## a-Ga<sub>2</sub>O<sub>3</sub>, Ga atom (bonded to 4 O; 3.67 Å from the defect) at an O vacancy with one H 2.4 Å away (charge -1; as H on metal; the missing O was bonded to 4 Ga; the metals nearest to the vacant site are Ga at 1.2 Å, Ga at 1.5 Å, Ga at 3.2 Å, Ga at 3.4 Å and Ga at 3.4 Å)
r²SCAN results
remark: not checked against measurements; a learned potential made the glass; metals trap two of the electrons; without the cell's charged background, about 0.2 eV higher per unit of positive charge; with the core hole its sign may differ
initial-state Ga 1s binding-energy shift (relative to its element's mean in the defect-free film): -0.22 eV
initial-state Ga 1s binding-energy shift (relative to the same atom without the defect): -0.04 eV

## amorphous phase of In-Ga-Zn-O with 3:1:1 cation stoichiometry, Ga atom (with a share of the trapped electrons; neighbours O at 1.82, 1.87 and 1.94 Å; nearest metal In at 2.59 Å; 2.11 Å from the defect) at an O vacancy holding one H (charge -1; as H on metal; the missing O was bonded to 2 In, 1 Ga and 1 Zn; nearest metals Zn at 2.0 Å, Ga at 2.1 Å, In at 2.3 Å, In at 2.5 Å and In at 3.2 Å)
r²SCAN results
remark: not checked against measurements; a learned potential made the glass; it may ionize in a larger cell; metals trap two of the electrons, and in HSE06 such forms are almost never as stable as charge +1; without the cell's charged background, about 0.2 eV higher per unit of positive charge; with the core hole its sign may differ
initial-state Ga 1s binding-energy shift (relative to its element's mean in the defect-free film): -0.32 eV
initial-state Ga 1s binding-energy shift (relative to the same atom without the defect): -0.06 eV

## amorphous In-Ga oxide (In:Ga = 1:2), Ga atom (bonded to 4 O; 3.84 Å from the defect) at an O vacancy (charge 0; the missing O was bonded to 3 Ga; nearest metals Ga at 1.6 Å, Ga at 1.7 Å, Ga at 2.3 Å, Ga at 2.9 Å and Ga at 3.1 Å)
r²SCAN results
remark: not checked against measurements; a learned potential made the glass; with the core hole its sign may differ
initial-state Ga 1s binding-energy shift (relative to its element's mean in the defect-free film): -0.14 eV
initial-state Ga 1s binding-energy shift (relative to the same atom without the defect): 0.12 eV

## amorphous phase of In-Ga-Zn-O with 1:1:4 cation stoichiometry, Ga atom (bonded to 4 O; 3.26 Å from the defect) at interstitial H (charge -1; as a hydroxyl; nearest metals Zn at 2.3 Å, Zn at 2.5 Å, Zn at 2.5 Å, Zn at 2.6 Å and Ga at 2.9 Å)
r²SCAN results
remark: not checked against measurements; a learned potential made the glass; it may ionize in a larger cell; metals trap two of the electrons, and in HSE06 such forms are almost never as stable as charge +1; includes a lasting rearrangement of the glass; without the cell's charged background, about 0.2 eV higher per unit of positive charge; with the core hole its sign may differ
initial-state Ga 1s binding-energy shift (relative to its element's mean in the defect-free film): 0.24 eV
initial-state Ga 1s binding-energy shift (relative to the same atom without the defect): 0.03 eV

## amorphous indium-gallium oxide (1:5 In:Ga), Ga atom (bonded to 5 O; 2.42 Å from the defect) at interstitial H (charge -1; as a hydroxyl; nearest metals Ga at 2.2 Å, Ga at 2.4 Å, In at 2.7 Å, In at 3.0 Å and Ga at 3.2 Å)
r²SCAN results
remark: not checked against measurements; a learned potential made the glass; metals trap two of the electrons, and in HSE06 such forms are almost never as stable as charge +1; includes a lasting rearrangement of the glass; without the cell's charged background, about 0.2 eV higher per unit of positive charge; with the core hole its sign may differ
initial-state Ga 1s binding-energy shift (relative to its element's mean in the defect-free film): -0.03 eV
initial-state Ga 1s binding-energy shift (relative to the same atom without the defect): -0.03 eV

## amorphous phase of In-Ga-Zn-O with 1:4:1 cation stoichiometry, Ga atom (bonded to 5 O; 3.50 Å from the defect) at an O vacancy holding one H (charge +1; as H on metal; the missing O was bonded to 1 In, 2 Ga and 1 Zn; nearest metals Ga at 1.8 Å, Zn at 2.1 Å, Ga at 2.3 Å, In at 2.4 Å and Ga at 3.5 Å)
r²SCAN results
remark: not checked against measurements; a learned potential made the glass; without the cell's charged background, about 0.2 eV higher per unit of positive charge; with the core hole its sign may differ
initial-state Ga 1s binding-energy shift (relative to its element's mean in the defect-free film): -0.18 eV
initial-state Ga 1s binding-energy shift (relative to the same atom without the defect): 0.10 eV

## amorphous In-Ga-Zn oxide (In:Ga:Zn = 1:1:2), Ga atom (bonded to 4 O; 2.43 Å from the defect) at an O vacancy (charge +2; the missing O was bonded to 1 Ga and 3 Zn; nearest metals Zn at 1.7 Å, Zn at 2.4 Å, Ga at 2.4 Å, Zn at 3.0 Å and Ga at 3.3 Å)
r²SCAN results
remark: not checked against measurements; a learned potential made the glass; includes a lasting rearrangement of the glass; without the cell's charged background, about 0.2 eV higher per unit of positive charge; with the core hole its sign may differ
initial-state Ga 1s binding-energy shift (relative to its element's mean in the defect-free film): 0.14 eV
initial-state Ga 1s binding-energy shift (relative to the same atom without the defect): 0.33 eV

## amorphous gallium-zinc oxide (2:1 Ga:Zn), Ga atom (bonded to 4 O; 3.60 Å from the defect) at an O vacancy with one H 3.0 Å away (charge -1; as H on metal; the missing O was bonded to 2 Ga and 2 Zn; the metals nearest to the vacant site are Ga at 1.1 Å, Ga at 1.7 Å, Zn at 2.5 Å, Ga at 3.2 Å and Zn at 3.4 Å)
r²SCAN results
remark: not checked against measurements; a learned potential made the glass; metals trap two of the electrons; includes a lasting rearrangement of the glass; without the cell's charged background, about 0.2 eV higher per unit of positive charge; with the core hole its sign may differ
initial-state Ga 1s binding-energy shift (relative to its element's mean in the defect-free film): 0.11 eV
initial-state Ga 1s binding-energy shift (relative to the same atom without the defect): -0.03 eV

## amorphous phase of In-Ga-Zn-O with 1:3:2 cation stoichiometry, Ga atom (bonded to 4 O; 3.35 Å from the defect) (the higher in shift of 2 such) at interstitial H (charge -1; as H on metal; nearest metals Ga at 1.8 Å, In at 1.9 Å, Ga at 3.1 Å, Ga at 3.3 Å and Ga at 3.3 Å)
r²SCAN results
remark: not checked against measurements; a learned potential made the glass; usually not the lowest form at this charge; includes a lasting rearrangement of the glass; without the cell's charged background, about 0.2 eV higher per unit of positive charge; with the core hole its sign may differ
initial-state Ga 1s binding-energy shift (relative to its element's mean in the defect-free film): 0.21 eV
initial-state Ga 1s binding-energy shift (relative to the same atom without the defect): -0.06 eV

## amorphous phase of In-Ga-Zn-O with 3:2:1 cation stoichiometry, Ga atom (bonded to 4 O; 3.76 Å from the defect) at an O vacancy with one H 2.0 Å away (charge -1; as H on metal; the missing O was bonded to 3 In and 1 Ga; the metals nearest to the vacant site are Ga at 1.8 Å, In at 1.8 Å, In at 2.2 Å, In at 2.4 Å and Ga at 3.8 Å)
r²SCAN results
remark: not checked against measurements; a learned potential made the glass; it may ionize in a larger cell; metals trap two of the electrons, and in HSE06 such forms are almost never as stable as charge +1; without the cell's charged background, about 0.2 eV higher per unit of positive charge; with the core hole its sign may differ
initial-state Ga 1s binding-energy shift (relative to its element's mean in the defect-free film): -0.02 eV
initial-state Ga 1s binding-energy shift (relative to the same atom without the defect): -0.15 eV

## amorphous gallium-zinc oxide (5:1 Ga:Zn), Ga atom (bonded to 5 O; to 4 O without the defect; 2.71 Å from the defect) at interstitial H (charge -1; as a hydroxyl; nearest metals Ga at 2.3 Å, Ga at 2.6 Å, Ga at 2.7 Å, Zn at 3.0 Å and Ga at 3.2 Å)
r²SCAN results
remark: not checked against measurements; a learned potential made the glass; metals trap two of the electrons; includes a lasting rearrangement of the glass; without the cell's charged background, about 0.2 eV higher per unit of positive charge; with the core hole its sign may differ
initial-state Ga 1s binding-energy shift (relative to its element's mean in the defect-free film): -0.10 eV
initial-state Ga 1s binding-energy shift (relative to the same atom without the defect): -0.16 eV

## amorphous In-Ga-Zn oxide (In:Ga:Zn = 2:3:1), Ga atom (bonded to 4 O; 3.89 Å from the defect) at interstitial H (charge +1; as a hydroxyl; nearest metals Zn at 2.5 Å, Ga at 2.6 Å, In at 2.6 Å, In at 2.7 Å and In at 2.7 Å)
r²SCAN results
remark: not checked against measurements; a learned potential made the glass; without the cell's charged background, about 0.2 eV higher per unit of positive charge; with the core hole its sign may differ
initial-state Ga 1s binding-energy shift (relative to its element's mean in the defect-free film): 0.30 eV
initial-state Ga 1s binding-energy shift (relative to the same atom without the defect): 0.04 eV

## amorphous indium-gallium oxide (1:1 In:Ga), Ga atom (with a share of the trapped electrons; neighbours O at 1.89, 1.93 and 1.96 Å; nearest metal In at 2.77 Å; 1.69 Å from the defect) at an O vacancy with one H 3.2 Å away (charge -1; as H on metal; the missing O was bonded to 3 In and 1 Ga; the metals nearest to the vacant site are Ga at 1.7 Å, In at 1.8 Å, In at 2.5 Å, Ga at 3.6 Å and Ga at 3.7 Å)
r²SCAN results
remark: not checked against measurements; a learned potential made the glass; metals trap two of the electrons, and in HSE06 such forms are almost never as stable as charge +1; without the cell's charged background, about 0.2 eV higher per unit of positive charge; with the core hole its sign may differ
initial-state Ga 1s binding-energy shift (relative to its element's mean in the defect-free film): 0.06 eV
initial-state Ga 1s binding-energy shift (relative to the same atom without the defect): -0.24 eV

## amorphous gallium-zinc oxide (1:1 Ga:Zn), Ga atom (bonded to 4 O; 3.65 Å from the defect) at an O vacancy holding one H (charge +1; as H on metal; the missing O was bonded to 2 Ga and 1 Zn; nearest metals Ga at 1.8 Å, Zn at 2.0 Å, Ga at 2.8 Å, Ga at 3.5 Å and Ga at 3.6 Å)
r²SCAN results
remark: not checked against measurements; a learned potential made the glass; without the cell's charged background, about 0.2 eV higher per unit of positive charge; with the core hole its sign may differ
initial-state Ga 1s binding-energy shift (relative to its element's mean in the defect-free film): -0.06 eV
initial-state Ga 1s binding-energy shift (relative to the same atom without the defect): 0.13 eV

## amorphous phase of In-Ga-Zn-O with 2:1:2 cation stoichiometry, Ga atom (bonded to 4 O; 3.61 Å from the defect) at interstitial H (charge -1; as a hydroxyl; nearest metals In at 2.6 Å, In at 2.6 Å, Zn at 2.8 Å, In at 2.9 Å and Zn at 3.1 Å)
r²SCAN results
remark: not checked against measurements; a learned potential made the glass; it may ionize in a larger cell; metals trap two of the electrons, and in HSE06 such forms are almost never as stable as charge +1; without the cell's charged background, about 0.2 eV higher per unit of positive charge; with the core hole its sign may differ
initial-state Ga 1s binding-energy shift (relative to its element's mean in the defect-free film): -0.23 eV
initial-state Ga 1s binding-energy shift (relative to the same atom without the defect): -0.31 eV

## amorphous InGaZnO4 of low density (5.53 g/cm³), Ga atom (bonded to 5 O; 2.59 Å from the defect) at two interstitial H from a split H2 (charge 0; as one H on metal and a hydroxyl; the metals nearest to either H are Zn at 1.6 Å, Ga at 2.4 Å, Zn at 2.5 Å, Ga at 2.6 Å and Zn at 2.7 Å)
r²SCAN results
remark: not checked against measurements; a learned potential made the glass; with the core hole its sign may differ
initial-state Ga 1s binding-energy shift (relative to its element's mean in the defect-free film): 0.14 eV
initial-state Ga 1s binding-energy shift (relative to the same atom without the defect): 0.33 eV

## amorphous phase of In-Ga-Zn-O with 10:1:1 cation stoichiometry, Ga atom (bonded to 4 O; 2.77 Å from the defect) at an O vacancy holding one H (charge +1; as H on metal; the missing O was bonded to 2 Ga and 1 Zn; nearest metals Ga at 1.8 Å, Zn at 1.9 Å, Ga at 2.8 Å, Ga at 3.2 Å and In at 3.5 Å)
r²SCAN results
remark: not checked against measurements; a learned potential made the glass; without the cell's charged background, about 0.2 eV higher per unit of positive charge; with the core hole its sign may differ
initial-state Ga 1s binding-energy shift (relative to its element's mean in the defect-free film): -0.20 eV
initial-state Ga 1s binding-energy shift (relative to the same atom without the defect): 0.08 eV